DFT results

* 4H-NdGaO3, fully relaxed: HSE06 on r2SCAN+rVV10 geometries (remark: not checked against measurements; the 4H hexagonal cell's phonons weren't tested) relative phase energy E − E(perovskite) 518.6 meV per formula unit
* Mo-doped polar orthorhombic (Pca2_1) HfO2 with Mo on 12.5% of the cation sites and compensating vacancies on 6.25% of the cation sites, no applied stress, random alloy modelled by one Hf26Mo4O64 SQS, single-domain, axis convention: 1 the longest axis, 3 parallel to P on the fluorite-referenced branch: r2SCAN+rVV10 clamped-ion elastic stiffness constant c33 439 GPa
* hydrogenated a-SiC containing 42 atom % H (Si40C44H60 supercell), reaction Si-H + HCl → Si-Cl + H2 of one molecule with one Si-H bond, for one reaction site picked to give a low-energy transition state, where H bonded to 1 Si is displaced from Si bonded to 1 H and 3 C, breaking a 1.49 Å bond: PBE0-D3(BJ) on r2SCAN+rVV10 geometries (remark: the same calculation in r2SCAN+rVV10 missed its lab check on reaction energies; the glass is a bond-switching model) E_products − E_reactants (free molecule and empty glass as reactants, byproduct removed to the gas phase) -0.84 eV
* free-standing pristine monolayer 1H-TaS2: rev-vdW-DF2 in-plane lattice constant 3.323 Å
* amorphous HfO2 with 6.7 OH per nm², reaction O-H* + HfCp(NMe2)3 → O-Hf(C5H5)(NMe2)2* + HNMe2 (HfCp(NMe2)3 = (cyclopentadienyl)tris(dimethylamido)hafnium) at a full inhibitor layer of ethanol (bound by EtOH + OH* → C2H5O* + H2O; 5.9 per nm²), less one molecule per cell,, 1.19 nm² cell: r2SCAN+rVV10 (remark: not checked against measurements; one patch of a glass that a learned potential made) transition-state energy relative to the separated reactants 1.23 eV, activation barrier relative to the adsorbed state 2.16 eV, inhibitor-induced shift in transition-state energy (inhibited minus uninhibited surface, each at its best site) 2.96 eV, reaction energy to the adsorbed products, relative to the separated reactants 1.20 eV, ΔE_rxn (separated reactants → separated products) 0.19 eV
* bare Pt(111) slab, one impact of a neutral 6.8 eV Xe atom, angle to normal: 45°, impact parameters: 1.09 Å and 1.00 Å (two top-layer Pt atoms), slab temperature: 0 K, time: at max. force on projectile: r2SCAN+rVV10 on r2SCAN geometries (remark: not checked against measurements; one trajectory, not a mean) PE vs. resting slab + distant projectile 2.76 eV
* SiH2Cl(ads) → SiHCl(ads) + H(ads) on Si-terminated NbSi2(10-12): r2SCAN+rVV10//rev-vdW-DF2 (remark: not checked against measurements) reaction energy at infinite separation of the adsorbed species -0.41 eV
* InGaZnO4 (space group R3m) with 6.25% Ge substitution on the In sublattice (7.7×10²⁰ cm⁻³), Ga and Zn ordered into separate layers, periodic impurities in the neutral charge state, lattice vectors from r2SCAN before doping, SOC off: DFT (r2SCAN) (remark: the same calculation in HSE06 missed its lab check) computed energy gap change due to doping, between the band edges of host character -0.105 eV
* amorphous In-Ga-Zn-O (In:Ga:Zn = 3:1:1), Ga atom (bonded to 4 O at 1.84 to 2.00 Å), defect-free, melt-quenched sample 4: HSE06 on r2SCAN geometries (remark: such values missed their lab check; a learned potential made the glass) gallium-71 quadrupolar coupling C_Q 25.2 MHz
* InGaZnO4 (indium gallium zinc oxide) (P2/m, monoclinic), V_Zn-Si_Ga complex, ordered cations, ground-state configuration in each charge state: DD-r2SCAN (remark: not checked against measurements) min eig(P_ij), elastic dipole tensor, q = -1, E_F − E_VBM = 0 (positive for expansion) -6.1 eV, intermediate principal value of the elastic dipole tensor (positive = expansive) for charge state -1, Fermi level at the VBM -4.9 eV, largest eigenvalue of the defect force-dipole tensor at charge -1, with the Fermi level at the valence band edge (positive when the defect expands the lattice) -1.7 eV
* the aqueous cleavage of the Si-O bond of Si(OH)F2-OSiH3 (a cluster model of SiO2) by water (helped by acetic acid), 3 further explicit waters, etchant at 1 mol/L, associative path: LC-ωPBE-D3(BJ)/SMD//B3LYP-D4 (remark: this method missed its lab check; in ωB97M-V/SMD it lies below a neighboring minimum, so is no barrier from that side) fourth transition-state free energy with respect to infinitely separated reactants (silicon–oxygen bond cleavage, 25 °C) 38.3 kJ/mol
* 12.5 cat.% Al-doped tetragonal (P42/nmc) HfO2 with charge-compensating vacancies on 3.12% of the oxygen sites and the dopants filling consecutive cation planes perpendicular to the c axis of the polar phase, variable-cell relaxation to zero stress, Hf28Al4O62 supercell: hybrid DFT (HSE06) (remark: not checked against measurements; the tetragonal cell is distorted, and is tetragonal only on average) computed electronic band gap (counting any defect levels) 6.00 eV